| Formula | System | Theory | Remark | Integrated s spin density within the atom's PAW sphere [electrons] | Spin-up minus spin-down p occupancy of the atom's PAW sphere [electrons] |
|---|---|---|---|---|---|
| amorphous mixed oxide of indium, gallium and zinc in the atomic proportions 3:1:2 | O atom (neighbours Zn at 2.00 Å (which has 4 O), In at 2.13 Å (5 O), In at 2.14 Å (6 O); H at 2.27 Å; 2.27 Å from the defect) at interstitial H (charge 0; as H on metal; nearest metals Zn at 1.9 Å, In at 2.1 Å, In at 2.4 Å, Zn at 2.8 Å and In at 3.3 Å) | LAK on r²SCAN geometries | a learned potential made the glass; the structure isn't a minimum in HSE06; this form is never the stable one in HSE06 | 0.005 | 0.161 |